Q: What does HSE06 on r2SCAN geometries give for substitutional Cu on the Si site at the Si-core 30° Shockley partial in the basal plane of silicon carbide (space group P6_3mc, #186) (4H polytype, Burgers vector 1/3⟨1-100⟩, line along ⟨11-20⟩, glide plane (0001), core structure: glide set, with its core atoms paired along the line, one defect per 12.3 Å of line) (remark: not checked against measurements)?
A: The ε(0/-1) − E_VBM in the bulk is 1.23 eV, the ε(-1/-2) − E_VBM in the bulk is 1.87 eV and the ε(-2/-3) − E_VBM in the bulk is 2.77 eV.

Q: What does HSE06 on r2SCAN geometries give for substitutional Ga on the As site at the As-core 30° Shockley partial in gallium arsenide (space group F-43m, #216) (Burgers vector 1/6⟨112⟩, line along ⟨110⟩, glide plane (111), core structure: glide set, with its core atoms paired along the line, one defect per 16.0 Å of line) (remark: not checked against measurements; includes the potential of a charged line, which depends on the cell)?
A: The (0/-1) transition level above the bulk valence band maximum for the defect at the dislocation core is 0.46 eV and the (-1/-2) transition level above the bulk valence band maximum for the defect at the dislocation core is 0.72 eV.

Q: What does DFT (r2SCAN) give for Mo on an interstitial site at the Frank sessile partial dislocation of interstitial type in silicon (space group Fd-3m, #227) (Burgers vector 1/3⟨111⟩, line along ⟨110⟩, fault plane (111), core structure: 5/7 ring, with every atom fourfold, one defect per 15.4 Å of line) (remark: not checked against measurements)?
A: The ε(+1/0) − E_VBM in the bulk is 0.08 eV.

Task: estimate the DFT (r2SCAN) result for Fe_Al at a c-type screw threading dislocation in aluminum nitride (space group P6_3mc, #186) (screw dislocation, b = [0001], line parallel to b, lowest-energy core configuration found, 1 defect per 10.0 Å of dislocation length) (remark: not checked against measurements).
Answer: (0/-1) transition level above the bulk valence band maximum for the defect at the dislocation core 2.49 eV, ε(+1/0) − E_VBM in the bulk 0.34 eV and ε(0/-1) − E_VBM in the bulk 3.10 eV

Q: What does HSE06 on r2SCAN geometries give for the Ga-site vacancy at the screw-type threading dislocation with Burgers vector c in gallium nitride (space group P6_3mc, #186) (screw dislocation, b = [0001], line parallel to b, lowest-energy core configuration found, 1 defect per 10.4 Å of dislocation length) (remark: not checked against measurements)?
A: The ε(-1/-2) − E_VBM in the bulk is 1.78 eV and the ε(-2/-3) − E_VBM in the bulk is 2.27 eV.

Q: What does HSE06 on r2SCAN geometries give for substitutional Be on the In site at the In-core 90° Shockley partial in indium phosphide (space group F-43m, #216) (Burgers vector 1/6⟨112⟩, line along ⟨110⟩, glide plane (111), core structure: glide set, with the double-period reconstruction, one defect per 16.7 Å of line) (remark: not checked against measurements; includes the potential of a charged line, which depends on the cell)?
A: The (+1/-1) transition level above the bulk valence band maximum for the defect at the dislocation core is 1.31 eV.